Relaxed structures from a DFT study of an ordered monolayer of the carboxylic acid C12H24O2 (R-COOH → RCOO* + H*, R = undecyl, H* on a surface anion) on bare GaN(10-10)

They can include metastable forms, forms that only their symmetry keeps from distorting, and reference structures, such as a clean host or a free molecule. Many lattices were held, and may come from another functional. Learned potentials proposed many of the starting structures, and made any amorphous part.

A slab (24 C, 24 Ga, 48 H, 24 N and 4 O atoms), relaxed in rev-vdW-DF2 with the first 24 atoms held:
124
Lattice="8.3763 4.5474 0 -2.4687 4.5474 0 0 0 42" pbc="T T F"
N 0.464 2.475 1
N 3.256 3.991 1
N 6.048 5.507 1
Ga 1.319 0.9 1.248
Ga 4.111 2.416 1.248
Ga 6.903 3.932 1.248
Ga -1.228 2.262 1.797
Ga 1.564 3.777 1.797
Ga 4.356 5.293 1.797
N -2.155 3.97 1.881
N 0.637 5.486 1.881
N 3.429 7.002 1.881
N -0.935 1.723 3.729
N 1.857 3.239 3.729
N 4.649 4.754 3.729
Ga -0.011 0.02 3.779
Ga 2.781 1.536 3.779
Ga 5.573 3.052 3.779
Ga 0.163 3.03 4.622
Ga 2.955 4.546 4.622
N -0.769 4.747 4.649
Ga 5.747 6.062 4.622
N 2.023 6.263 4.649
N 4.815 7.778 4.649
Ga 1.386 0.761 6.517
Ga 4.182 2.28 6.506
N 0.462 2.484 6.511
Ga 6.984 3.797 6.516
N 3.243 3.989 6.486
N 6.059 5.518 6.488
Ga -1.24 2.283 7.447
Ga 1.562 3.791 7.435
N -2.164 4.005 7.446
Ga 4.349 5.312 7.383
N 0.625 5.507 7.448
N 3.405 7.018 7.411
N 4.66 4.741 9.21
Ga 2.784 1.515 9.285
Ga 5.639 3.061 9.28
N 1.878 3.235 9.33
Ga 8.304 4.525 9.337
N 7.436 6.27 9.324
Ga 5.662 6.143 10.124
Ga 0.15 3.038 10.217
Ga 3.008 4.562 10.161
N -0.777 4.733 10.173
N 2.047 6.229 10.167
N 4.791 7.784 10.204
H -0.914 5.05 11.146
H 1.863 6.508 11.141
O 3.8 4.005 11.882
O 0.521 2.357 11.958
O 5.599 5.396 11.961
C 4.966 4.354 12.327
H 3.81 7.348 12.593
O 1.03 4.442 12.662
C 1.011 3.215 12.846
C 5.647 3.41 13.277
H 2.328 1.801 13.681
H 4.905 2.735 13.733
H 7.169 4.84 13.802
C 1.583 2.526 14.064
H 5.697 7.175 14.249
C 6.56 4.072 14.31
H 0.784 1.899 14.499
H 2.828 4.202 14.613
C 5.008 7.609 15
C 2.213 3.433 15.116
H 5.946 4.598 15.064
H 4.408 6.763 15.391
H 1.381 6.629 15.495
H 1.43 3.983 15.671
H -1.988 4.546 15.753
H -0.883 2.33 16.115
C 3.079 2.62 16.08
C 5.806 8.236 16.143
H 2.465 1.826 16.55
H 4.283 4.305 16.721
C 6.76 7.271 16.846
H 7.574 4.113 16.888
C 3.766 3.435 17.174
H 6.193 6.39 17.21
H 3.078 6.765 17.261
H -0.316 4.255 17.646
H 3.008 3.858 17.862
H 0.839 2.054 18.024
C 4.776 2.599 17.96
C -0.877 3.373 18.016
H 1.801 6.245 18.36
C 0.088 2.438 18.741
H -1.617 3.769 18.739
H 5.953 4.252 18.723
H -0.463 1.549 19.106
C 5.462 3.336 19.109
H 4.799 6.694 19.097
H 1.319 4.022 19.553
H 4.702 3.683 19.835
C 4.027 7.013 19.823
H 2.564 1.854 19.886
C 0.802 3.111 19.914
H 3.538 6.078 20.164
C 1.812 2.206 20.618
H 0.05 3.464 20.646
H 5.217 8.609 20.674
H 1.298 1.293 20.98
H 6.455 6.422 20.986
C 4.702 7.688 21.015
H 3.029 3.799 21.426
C 5.705 6.776 21.72
H 3.932 8.021 21.737
C 2.525 2.884 21.79
H 1.836 6.169 21.761
H 5.182 5.867 22.076
C 3.541 1.972 22.475
H 1.773 3.225 22.525
H -1.426 3.795 22.538
H -0.195 1.596 22.861
H 0.581 5.626 22.896
C 6.426 7.436 22.896
H 4.061 2.487 23.299
C -0.953 1.952 23.577
H 5.68 7.789 23.631
H 6.913 5.611 23.983
H -0.426 2.446 24.408

A slab (24 C, 24 Ga, 48 H, 24 N and 4 O atoms), relaxed in rev-vdW-DF2 with the first 24 atoms held:
124
Lattice="-8.053 1.5158 0 -0.3234 -6.0632 0 0 0 42" pbc="T T F"
N -2.652 -5.104 1
N -7.912 -2.072 1
N -5.12 -0.557 1
Ga -7.057 -3.647 1.248
Ga -4.265 -2.131 1.248
Ga -1.473 -0.616 1.248
Ga -1.551 -3.802 1.797
Ga -6.812 -0.77 1.797
Ga -4.02 0.746 1.797
N -5.271 -3.609 1.881
N -2.479 -2.093 1.881
N -7.74 0.939 1.881
N -1.259 -4.341 3.729
N -6.519 -1.309 3.729
N -3.727 0.207 3.729
Ga -0.334 -6.043 3.779
Ga -5.595 -3.012 3.779
Ga -2.803 -1.496 3.779
Ga -2.953 -4.549 4.622
N -6.677 -4.348 4.649
N -3.885 -2.832 4.649
Ga -8.214 -1.517 4.622
N -1.093 -1.316 4.649
Ga -5.422 -0.001 4.622
N -2.665 -5.103 6.492
Ga -6.985 -3.783 6.508
Ga -4.189 -2.265 6.513
N -7.904 -2.062 6.489
Ga -1.398 -0.752 6.515
N -5.127 -0.552 6.51
Ga -1.563 -3.774 7.387
N -5.284 -3.587 7.438
N -2.502 -2.059 7.433
Ga -6.825 -0.75 7.44
Ga -4.03 0.754 7.44
N -7.741 0.965 7.425
N -1.245 -4.353 9.208
Ga -5.593 -3.009 9.27
Ga -2.732 -1.483 9.329
N -6.526 -1.316 9.337
Ga -0.046 -0.028 9.297
N -3.729 0.205 9.342
Ga -2.922 -4.505 10.116
Ga -0.254 -2.961 10.135
N -3.877 -2.838 10.141
N -6.669 -4.351 10.151
N -1.086 -1.298 10.219
Ga -5.436 0.005 10.237
H -6.83 -4.056 11.125
H -4.039 -2.563 11.139
O -0.231 -3.895 11.912
O -2.363 -4.725 11.953
O -5.531 -0.158 12.139
C -1.186 -4.577 12.435
O -4.57 -2.117 12.779
C -5.29 -1.129 12.997
H -0.569 -0.305 13.473
C -0.919 -5.291 13.73
H -7.978 -3.484 14.1
H -7.101 -1.076 14.066
H -2.989 -5.292 14.336
H -6.256 -4.875 14.344
C -6.027 -0.975 14.317
H -2.252 -2.891 14.371
C -2.011 -5.015 14.767
H -5.752 -1.828 14.959
C -5.816 0.353 15.056
C -2.036 -3.558 15.229
H -4.779 0.409 15.433
H -1.843 -5.673 15.636
H -1.033 -3.281 15.61
H -7.831 0.364 15.835
H -4.083 -3.506 15.909
H -7.17 -3.395 16.221
H -3.198 -1.17 16.158
C -6.802 0.502 16.22
C -3.074 -3.324 16.325
C -3.022 -1.929 16.944
H -6.642 -0.319 16.946
C -7.043 -4.22 16.951
H -2.927 -4.075 17.126
H -2.002 -1.74 17.334
H -6.031 -4.09 17.378
H -1.042 -5.774 17.646
H -5.057 -1.903 17.672
H -8.218 -1.913 17.954
H -4.11 0.418 18.003
C -8.086 -4.069 18.061
C -4.036 -1.745 18.072
C -8.072 -2.694 18.728
H -3.882 -2.538 18.83
C -3.97 -0.381 18.757
H -7.601 1.211 18.826
H -7.07 -2.508 19.161
H -2.957 -0.23 19.178
H -2.083 -4.223 19.385
H -6.022 -0.362 19.427
H -1.21 -1.886 19.704
H -5.372 -4.122 19.85
C -1.079 -4.042 19.817
C -5.014 -0.223 19.863
C -1.051 -2.664 20.477
C -5.286 -4.943 20.589
H -0.935 -4.82 20.592
H -4.888 -1.041 20.6
H -8.093 -0.965 20.889
H -4.297 -4.818 21.07
H -7.046 1.165 21.15
H -3.098 -2.664 21.184
H -2.185 -0.335 21.456
C -6.386 -4.786 21.641
C -2.084 -2.486 21.59
H -6.423 -2.606 21.672
C -2.035 -1.101 22.238
C -6.333 -3.449 22.378
H -1.925 -3.262 22.366
H -5.991 0.447 22.369
H -1.022 -0.927 22.645
H -5.379 -3.331 22.918
H -4.095 -1.063 22.958
H -7.149 -3.357 23.113
C -3.073 -0.912 23.343
H -3.025 0.1 23.776
H -2.918 -1.634 24.162

A slab (24 C, 24 Ga, 48 H, 24 N and 4 O atoms), relaxed in rev-vdW-DF2 with the first 24 atoms held:
124
Lattice="8.3763 4.5474 0 -2.4687 4.5474 0 0 0 42" pbc="T T F"
N 0.464 2.475 1
N 3.256 3.991 1
N 6.048 5.507 1
Ga 1.319 0.9 1.248
Ga 4.111 2.416 1.248
Ga 6.903 3.932 1.248
Ga -1.228 2.262 1.797
Ga 1.564 3.777 1.797
Ga 4.356 5.293 1.797
N -2.155 3.97 1.881
N 0.637 5.486 1.881
N 3.429 7.002 1.881
N -0.935 1.723 3.729
N 1.857 3.239 3.729
N 4.649 4.754 3.729
Ga -0.011 0.02 3.779
Ga 2.781 1.536 3.779
Ga 5.573 3.052 3.779
Ga 0.163 3.03 4.622
Ga 2.955 4.546 4.622
N -0.769 4.747 4.649
Ga 5.747 6.062 4.622
N 2.023 6.263 4.649
N 4.815 7.778 4.649
Ga 1.398 0.77 6.506
N 0.466 2.482 6.486
Ga 6.97 3.801 6.503
N 3.25 3.99 6.512
N 6.047 5.519 6.494
Ga 1.716 6.817 6.523
Ga -1.225 2.291 7.406
Ga 4.348 5.313 7.424
N 0.611 5.497 7.434
N 3.43 7.035 7.423
N 6.203 8.546 7.429
Ga 1.547 3.783 7.451
Ga -0.007 0.045 9.248
N -0.902 1.761 9.265
Ga 5.52 2.997 9.3
N 1.852 3.201 9.322
N 4.683 4.756 9.302
Ga 0.385 6.078 9.321
Ga 2.932 4.606 10.141
Ga 5.769 6.102 10.113
N -0.786 4.719 10.164
N 2.038 6.251 10.166
N 4.819 7.782 10.155
Ga 0.199 3.061 10.311
H -0.925 5.061 11.125
H 4.626 8.033 11.134
O 0.004 1.8 11.946
O 3.152 4.25 12.045
O 6.191 5.732 11.997
O 0.903 4.125 12.204
C 7.392 5.759 12.477
C 2.025 4.503 12.637
H 5.168 8.442 13.412
H 1.714 6.376 13.453
C 7.62 4.955 13.74
H 1.364 0.816 13.812
H 4.172 5.812 13.755
C 2.058 5.396 13.85
H 6.714 5.047 14.364
C 0.518 0.742 14.517
C 3.417 5.565 14.521
H 1.285 5.065 14.563
H 0.186 2.881 14.698
H 3.737 4.605 14.968
H 5.531 3.057 15.124
H -1.724 4.444 15.189
C 0.415 2.02 15.356
H 2.519 2.521 15.44
C 3.373 6.65 15.594
H 5.501 7.047 15.581
H -0.435 1.922 16.06
C 1.698 2.292 16.147
H 2.586 6.411 16.336
C 4.699 6.852 16.321
H 1.999 1.362 16.669
H 1.302 4.359 16.683
H 6.863 4.388 16.81
H 4.985 5.913 16.836
C 1.591 3.414 17.182
H 3.712 3.845 17.25
C 4.649 7.993 17.335
H -1.596 3.815 17.412
H 0.773 3.182 17.891
C 2.891 3.629 17.961
H 3.818 7.811 18.044
C 5.945 8.187 18.117
H 3.17 2.682 18.465
H 2.549 5.699 18.5
H -0.279 1.182 18.575
H 6.192 7.25 18.654
C 2.819 4.748 19.002
C -0.032 0.247 19.115
H 4.951 5.116 19.064
H -0.374 5.161 19.193
H 1.997 4.537 19.712
H 7.507 4.619 19.817
C 4.123 4.938 19.778
C -1.207 4.991 19.903
H 4.374 3.997 20.304
H 3.871 7.034 20.263
H 0.96 2.536 20.366
H -0.962 4.054 20.441
C 4.08 6.083 20.791
C 1.209 1.599 20.901
H 3.337 1.948 20.936
H 6.22 6.369 20.899
H 3.234 5.931 21.488
H 0.384 1.43 21.622
C 5.373 6.224 21.596
C 2.521 1.784 21.664
H 5.573 5.272 22.124
H 5.167 8.337 22.093
H 2.261 3.892 22.159
H 0.298 5.39 22.19
C 5.336 7.374 22.601
C 2.487 2.938 22.664
H 3.452 3.055 23.182
H 6.281 7.453 23.163
H 4.521 7.236 23.331
H 1.711 2.777 23.43

A slab (12 C, 16 Ga, 24 H, 16 N and 2 O atoms), relaxed in rev-vdW-DF2 with the first 16 atoms held:
70
Lattice="5.5842 3.0316 0 -2.4687 4.5474 0 0 0 42" pbc="T T F"
N 0.464 2.475 1
N 3.256 3.991 1
Ga 1.319 0.9 1.248
Ga 4.111 2.416 1.248
Ga -1.228 2.262 1.797
Ga 1.564 3.777 1.797
N -2.155 3.97 1.881
N 0.637 5.486 1.881
N -0.935 1.723 3.729
N 1.857 3.239 3.729
Ga -0.011 0.02 3.779
Ga 2.781 1.536 3.779
Ga 0.163 3.03 4.622
Ga 2.955 4.546 4.622
N -0.769 4.747 4.649
N 2.023 6.263 4.649
Ga 1.391 0.755 6.519
Ga 4.19 2.284 6.512
N 0.45 2.47 6.497
N 3.265 4.002 6.492
Ga 1.556 3.795 7.384
Ga 4.344 5.311 7.447
N 0.635 5.513 7.417
N 3.405 7.024 7.454
N 1.864 3.221 9.219
Ga -2.409 4.577 9.34
Ga 0.272 6.033 9.285
N 4.652 4.744 9.361
Ga 0.147 3.146 10.126
Ga 2.912 4.527 10.14
N -0.761 4.766 10.211
N 2.03 6.24 10.179
H 1.865 6.537 11.151
O 2.908 3.721 11.949
O 0.821 2.794 11.972
C 1.996 2.935 12.429
H -0.794 4.79 12.858
H 3.46 1.918 13.592
C 2.375 2.121 13.645
C -0.9 5.377 13.787
H 0.496 1.075 13.871
H -1.056 2.627 14.222
H 2.239 2.771 14.531
H 0.629 4.355 14.928
C -0.459 4.559 14.996
C -1.21 3.235 15.134
H 3.286 6.466 15.188
H 4.261 3.52 15.647
H -0.593 5.153 15.921
H 0.31 2.265 16.331
C -0.783 2.448 16.372
C 4.076 4.148 16.538
H 2.982 4.328 16.564
H 1.452 5.984 17.041
H -0.95 3.068 17.273
H -0.006 0.157 17.765
C 4.488 3.378 17.793
C 3.741 2.055 17.942
H 2.65 2.253 17.958
H 1.056 3.889 18.377
H 4.313 4.008 18.687
H 2.736 5.583 19.169
C 1.65 5.798 19.184
C 0.872 4.486 19.289
H -0.212 4.711 19.29
H 1.472 6.406 20.091
H 0.683 2.701 20.54
C 1.225 3.66 20.524
H 2.304 3.436 20.553
H 0.975 4.203 21.45

A slab (12 C, 16 Ga, 24 H, 16 N and 2 O atoms), relaxed in rev-vdW-DF2 with the first 16 atoms held:
70
Lattice="0.3234 6.0632 0 -5.2608 3.0316 0 0 0 42" pbc="T T F"
N -4.797 5.507 1
N -2.005 7.022 1
Ga -3.942 3.932 1.248
Ga -1.15 5.448 1.248
Ga -1.228 2.262 1.797
Ga -3.697 6.809 1.797
N -2.155 3.97 1.881
N -4.624 8.518 1.881
N -0.935 1.723 3.729
N -3.404 6.27 3.729
Ga -0.011 0.02 3.779
Ga -2.48 4.567 3.779
N -3.561 3.231 4.649
N -0.769 4.747 4.649
Ga -5.098 6.062 4.622
Ga -2.306 7.578 4.622
Ga -3.865 3.792 6.516
Ga -1.076 5.313 6.515
N -4.806 5.505 6.497
N -2.004 7.031 6.494
Ga -1.238 2.271 7.44
N -2.156 3.99 7.431
Ga -3.71 6.834 7.395
N -4.648 8.55 7.441
N -3.394 6.255 9.227
Ga -5.205 3.066 9.329
Ga -2.515 4.513 9.297
N -0.94 1.712 9.357
Ga -5.076 6.099 10.122
Ga -2.718 1.579 10.156
N -3.557 3.244 10.237
N -0.765 4.739 10.151
H -0.912 5.038 11.124
O -2.348 6.62 11.925
O -4.511 5.912 11.983
C -3.291 5.877 12.38
H -4.412 3.421 12.893
H -2.068 4.306 13.083
C -2.941 4.876 13.456
C -4.084 3.93 13.817
H -4.949 4.519 14.171
H -2.568 5.435 14.335
H -4.919 7.529 14.369
H -2.868 2.268 14.494
C -3.698 2.897 14.874
C -4.56 8.075 15.264
H -0.141 5.694 15.578
H -3.309 3.408 15.777
H -0.609 2.689 15.882
H -3.436 6.408 16.079
C -4.263 7.08 16.385
C -0.219 3.211 16.777
H -1.032 3.888 17.108
H -3.889 7.626 17.272
H -1.235 6.917 17.374
H -4.392 4.535 17.54
C 0.066 2.188 17.876
C -1.161 1.368 18.271
H -1.966 2.052 18.608
H -2.187 5.088 18.806
H -4.795 5.739 18.767
H 0.249 5.72 19.029
C -0.563 6.396 19.363
C -1.794 5.564 19.724
H -2.596 6.237 20.082
H -0.505 0.843 20.269
H -0.73 3.795 20.432
C -1.514 4.49 20.775
H -2.414 3.895 20.995
H -1.17 4.939 21.721

A slab (12 C, 16 Ga, 24 H, 16 N and 2 O atoms), relaxed in rev-vdW-DF2 with the first 16 atoms held:
70
Lattice="5.5842 3.0316 0 -2.4687 4.5474 0 0 0 42" pbc="T T F"
N 0.464 2.475 1
N 3.256 3.991 1
Ga 1.319 0.9 1.248
Ga 4.111 2.416 1.248
Ga -1.228 2.262 1.797
Ga 1.564 3.777 1.797
N -2.155 3.97 1.881
N 0.637 5.486 1.881
N -0.935 1.723 3.729
N 1.857 3.239 3.729
Ga -0.011 0.02 3.779
Ga 2.781 1.536 3.779
Ga 0.163 3.03 4.622
Ga 2.955 4.546 4.622
N -0.769 4.747 4.649
N 2.023 6.263 4.649
Ga 1.401 0.761 6.519
Ga 4.178 2.278 6.512
N 0.476 2.484 6.499
N 3.241 3.989 6.493
Ga 1.557 3.797 7.449
Ga 4.346 5.309 7.386
N 3.408 7.018 7.417
N 0.631 5.518 7.452
N -0.926 1.707 9.221
Ga -2.416 4.572 9.284
Ga 0.267 6.028 9.337
N 1.865 3.231 9.362
Ga 0.072 3.111 10.126
Ga 2.997 4.565 10.15
N -0.792 4.754 10.212
N 2.039 6.237 10.18
H 1.868 6.547 11.146
O 3.713 4.078 11.943
O -0.006 2.355 11.964
C -0.693 1.371 12.378
H -0.531 5.291 12.827
H 2.927 7.03 13.118
C -0.093 0.5 13.459
C 1.363 0.843 13.766
H 1.431 1.906 14.06
H 1.566 4.769 14.229
H 4.847 3.601 14.356
H -0.529 3.454 14.555
C -0.49 4.518 14.856
C 0.958 4.917 15.144
H 0.992 6.004 15.362
H -1.084 4.597 15.788
H 3.635 4.611 15.756
H 1.642 3.078 16.067
C 1.594 4.158 16.308
C 2.991 4.667 16.656
H 2.936 5.744 16.912
H 0.105 1.252 17.171
H 0.943 4.238 17.2
H 3.671 2.825 17.566
C 3.657 3.907 17.802
C -0.505 1.349 18.091
H -0.518 2.432 18.324
H -0.278 5.497 18.536
H 3.04 4.007 18.717
H 3.29 7.087 19.006
C 0.179 0.593 19.23
C 1.617 1.053 19.475
H 1.618 2.133 19.709
H 5.173 3.745 20.16
H -0.122 3.751 20.377
C -0.151 4.832 20.595
H 0.887 5.175 20.733
H -0.677 4.962 21.555

A slab (24 C, 40 Ga, 48 H, 40 N and 4 O atoms), relaxed in rev-vdW-DF2 with the first 40 atoms held:
156
Lattice="-13.6372 -1.5158 0 -0.3234 -6.0632 0 0 0 42" pbc="T T F"
N -5.444 -6.62 1
N -13.497 -5.104 1
N -2.652 -5.104 1
N -10.705 -3.588 1
N -7.912 -2.072 1
Ga -12.642 -6.679 1.248
Ga -9.85 -5.163 1.248
Ga -7.057 -3.647 1.248
Ga -4.265 -2.131 1.248
Ga -1.473 -0.616 1.248
Ga -4.343 -5.317 1.797
Ga -12.396 -3.802 1.797
Ga -1.551 -3.802 1.797
Ga -9.604 -2.286 1.797
Ga -6.812 -0.77 1.797
N -10.855 -6.64 1.881
N -8.063 -5.125 1.881
N -5.271 -3.609 1.881
N -13.324 -2.093 1.881
N -2.479 -2.093 1.881
N -4.051 -5.856 3.729
N -12.104 -4.341 3.729
N -1.259 -4.341 3.729
N -9.312 -2.825 3.729
N -6.519 -1.309 3.729
Ga -11.179 -6.043 3.779
Ga -0.334 -6.043 3.779
Ga -8.387 -4.527 3.779
Ga -5.595 -3.012 3.779
Ga -2.803 -1.496 3.779
N -12.261 -7.38 4.649
Ga -5.745 -6.065 4.622
N -9.469 -5.864 4.649
Ga -2.953 -4.549 4.622
N -6.677 -4.348 4.649
Ga -11.006 -3.033 4.622
Ga -0.161 -3.033 4.622
N -3.885 -2.832 4.649
Ga -8.214 -1.517 4.622
N -1.093 -1.316 4.649
Ga -12.568 -6.819 6.514
N -5.442 -6.609 6.52
Ga -9.781 -5.298 6.508
N -13.49 -5.098 6.491
N -2.655 -5.096 6.489
Ga -6.97 -3.8 6.527
N -10.714 -3.585 6.49
Ga -4.191 -2.27 6.526
N -7.911 -2.083 6.487
Ga -1.402 -0.749 6.512
N -10.867 -6.604 7.437
Ga -4.339 -5.275 7.43
N -8.085 -5.127 7.425
Ga -12.403 -3.786 7.429
Ga -1.563 -3.77 7.393
Ga -9.62 -2.262 7.39
N -13.341 -2.079 7.424
N -2.49 -2.053 7.439
Ga -6.828 -0.778 7.415
N -5.284 -3.574 7.456
N -1.245 -4.347 9.221
N -9.314 -2.849 9.222
Ga -13.914 -7.55 9.288
Ga -11.229 -6.088 9.321
N -4.006 -5.853 9.348
Ga -8.35 -4.536 9.281
N -12.09 -4.339 9.336
Ga -2.846 -1.549 9.329
N -6.53 -1.352 9.338
Ga -5.544 -3.054 9.413
Ga -5.808 -5.946 9.964
Ga -0.193 -3.025 10.119
Ga -11.037 -2.91 10.127
Ga -8.265 -1.547 10.145
N -1.08 -1.321 10.147
N -12.285 -7.362 10.223
N -9.464 -5.893 10.164
N -6.698 -4.364 10.185
Ga -2.937 -4.427 10.173
N -3.873 -2.819 10.263
H -9.646 -5.597 11.132
H -1.243 -1.033 11.121
O -2.058 -5.006 11.924
O -10.292 -3.47 11.9
O -0.272 -3.589 11.983
O -8.383 -2.225 11.993
C -0.933 -4.609 12.398
C -9.132 -3.199 12.374
H -6.694 -4.108 12.48
H -11.926 -6.796 12.91
H -4.809 -5.771 12.883
H -9.103 -5.103 13.277
H -0.175 -0.405 13.306
H -7.18 -6.428 13.367
C -8.619 -4.125 13.449
C -0.342 -5.399 13.54
C -7.094 -4.268 13.495
H -2.44 -1.334 13.618
C -12.505 -6.642 13.839
C -5.167 -5.871 13.929
H -4.819 -1.976 13.865
C -6.677 -5.655 13.984
H -12.368 -5.583 14.125
H -6.653 -3.488 14.139
H -0.972 -5.207 14.429
H -9.028 -3.775 14.413
H -9.574 -1.355 14.435
H -4.66 -5.061 14.491
C -4.414 -1.161 14.496
H -11.782 -2.554 14.614
C -2.9 -1.301 14.625
H -2.672 -3.445 14.906
C -11.67 -1.502 14.946
H -7.032 -5.821 15.021
H -0.341 -2.573 14.971
H -2.508 -0.385 15.112
C -10.21 -1.268 15.338
C -2.46 -2.506 15.456
H -4.87 -1.282 15.499
H -7.711 -2.21 15.604
H -10.397 -6.292 15.698
H -12.311 -1.401 15.843
C -0.987 -2.446 15.862
H -10.047 -3.276 16.108
H -0.77 -1.429 16.247
H -5.78 -3.559 16.316
H -3.077 -2.547 16.373
C -9.72 -2.258 16.4
H -12.119 -5.019 16.5
H -0.798 -4.489 16.586
C -8.2 -2.267 16.595
H -8.102 -4.412 16.815
H -3.813 -5.025 16.859
C -0.598 -3.458 16.94
H -7.881 -1.356 17.137
C -7.69 -3.515 17.322
C -12.774 -4.858 17.376
C -6.165 -3.626 17.352
H -10.225 -2.058 17.363
H -6.116 -5.785 17.479
H -12.579 -3.822 17.712
H -1.253 -3.313 17.821
C -4.128 -5.058 17.919
H -5.741 -2.756 17.891
C -5.65 -4.919 17.988
H -3.719 -1.167 18.091
H -12.601 -6.878 18.185
H -3.659 -4.18 18.402
H -8.091 -3.54 18.353
C -12.404 -5.836 18.49
H -2.185 -0.354 18.484
C -3.605 -6.339 18.569
H -11.339 -5.762 18.763
H -5.979 -4.971 19.044
H -12.999 -5.642 19.397
H -3.863 -6.376 19.64

A slab (24 C, 40 Ga, 48 H, 40 N and 4 O atoms), relaxed in rev-vdW-DF2 with the first 40 atoms held:
156
Lattice="-2.1454 10.6106 0 -8.053 1.5158 0 0 0 42" pbc="T T F"
N -2.328 0.959 1
N -7.589 3.991 1
N -4.797 5.507 1
N -2.005 7.022 1
N -7.266 10.054 1
Ga -6.734 2.416 1.248
Ga -3.942 3.932 1.248
Ga -1.15 5.448 1.248
Ga -6.411 8.479 1.248
Ga -3.619 9.995 1.248
Ga -1.228 2.262 1.797
Ga -6.489 5.293 1.797
Ga -3.697 6.809 1.797
Ga -8.957 9.841 1.797
Ga -6.165 11.357 1.797
N -4.948 2.455 1.881
N -2.155 3.97 1.881
N -7.416 7.002 1.881
N -4.624 8.518 1.881
N -9.885 11.549 1.881
N -0.935 1.723 3.729
N -6.196 4.754 3.729
N -3.404 6.27 3.729
N -8.665 9.302 3.729
N -5.873 10.818 3.729
Ga -0.011 0.02 3.779
Ga -5.272 3.052 3.779
Ga -2.48 4.567 3.779
Ga -7.74 7.599 3.779
Ga -4.948 9.115 3.779
Ga -2.63 1.514 4.622
N -6.354 1.715 4.649
N -3.561 3.231 4.649
Ga -7.89 4.546 4.622
Ga -5.098 6.062 4.622
N -8.822 6.263 4.649
Ga -2.306 7.578 4.622
N -6.03 7.778 4.649
N -3.238 9.294 4.649
Ga -7.567 10.609 4.622
N -2.327 0.965 6.508
Ga -6.661 2.278 6.51
Ga -3.86 3.793 6.521
N -7.589 3.994 6.485
Ga -1.086 5.318 6.511
N -4.779 5.516 6.5
N -2.028 7.024 6.498
Ga -6.323 8.335 6.523
Ga -3.548 9.844 6.526
N -7.267 10.049 6.484
Ga -1.227 2.295 7.403
N -4.961 2.463 7.428
Ga -6.49 5.319 7.386
N -7.441 7.017 7.414
Ga -8.978 9.858 7.39
Ga -6.181 11.353 7.406
N -9.893 11.583 7.43
N -2.163 4.007 7.459
Ga -3.711 6.838 7.472
N -4.641 8.548 7.457
N -6.175 4.744 9.222
N -8.669 9.285 9.221
N -0.903 1.713 9.308
Ga -5.221 3.059 9.29
Ga -2.518 4.546 9.35
Ga -7.676 7.611 9.278
Ga -2.204 10.559 9.312
N -5.876 10.779 9.316
N -3.402 6.267 9.397
Ga -4.916 9.052 9.418
Ga -2.695 1.627 9.948
N -6.348 1.709 10.145
Ga -7.854 4.583 10.112
Ga -7.612 10.601 10.113
N -3.564 3.216 10.204
Ga -5.195 6.141 10.164
N -8.805 6.248 10.166
Ga -2.311 7.689 10.179
N -6.064 7.783 10.22
N -3.233 9.306 10.249
H -6.519 1.959 11.128
H -8.941 6.557 11.139
O -7.297 4.143 11.931
O -9.476 8.653 11.942
O -5.324 5.293 12.005
O -7.707 10.095 11.986
C -8.379 9.095 12.437
C -6.151 4.443 12.458
H -4.179 2.651 12.669
H -5.925 7.963 12.722
C -4.342 3.147 13.642
H -2.422 1.15 13.749
C -5.781 3.674 13.704
H -3.643 4.001 13.652
H -8.258 7.394 13.702
C -6.286 8.347 13.693
C -7.819 8.405 13.656
H -6.505 2.852 13.828
H -5.876 9.368 13.791
H -4.038 6.675 13.862
H -8.209 8.943 14.542
H -5.902 4.346 14.574
H -4.717 1.32 14.738
C -2.581 1.673 14.713
H -1.888 2.538 14.705
C -4.021 2.181 14.778
H -6.35 6.499 14.803
C -4.3 7.163 14.819
C -5.799 7.461 14.838
H -3.726 8.11 14.847
H -2.695 10.379 14.878
H -2.219 5.34 14.975
C -0.753 0.292 15.834
H -8.153 2.702 15.836
H -4.196 2.673 15.756
H -6.07 7.916 15.811
H -5.017 10.462 15.845
C -2.213 0.74 15.864
C -2.423 5.827 15.948
H -8.469 5.426 16.02
H -4.525 5.363 15.996
C -3.884 6.266 15.987
H -1.771 6.721 15.982
H -8.875 10.61 16.009
H -2.418 1.25 16.826
H -4.089 6.784 16.945
H -6.317 1.406 16.991
H -6.585 4.058 17.039
C -8.632 5.93 16.994
H -7.969 6.816 16.987
H -3.148 9.09 16.995
C -2.512 9.997 17.003
C -9.093 11.106 16.976
H -2.703 3.993 17.065
C -2.033 4.876 17.08
H -6.965 9.396 17.065
C -6.74 4.56 18.014
H -6.099 5.461 17.996
H -2.734 10.515 17.956
H -0.801 2.58 18.127
C -8.203 4.992 18.122
H -2.206 5.372 18.055
H -9.28 9.26 18.094
C -7.188 9.82 18.062
C -8.671 10.185 18.119
H -6.585 10.745 18.134
H -5.242 3.325 19.022
C -6.292 3.635 19.143
H -8.366 5.491 19.097
H -7.321 7.893 19.078
H -5.681 8.586 19.057
C -6.751 8.835 19.144
H -8.895 10.67 19.089
H -6.91 2.723 19.178
H -6.383 4.133 20.122
H -6.916 9.251 20.151
